| Compound | Space group | Theory | Result |
|---|---|---|---|
| SeI3Br2 | Pmm2 | r2SCAN+rVV10 | E_f 0.1 eV/atom |
| Mo2Se3S | P-6m2 | r2SCAN+rVV10 | static relative permittivity 11 |
| Ti2Ni2In | P4/mbm | r2SCAN+rVV10 | V/N 15 Å³ per atom |
| AuRbTe₂ | P4/mbm, #127 | PBEsol, with the gap widened to HSE06's | high-frequency dielectric constant with the band gap corrected to the HSE06 value 8.5; static relative permittivity εr with the bandgap opened to match HSE06 11.0 |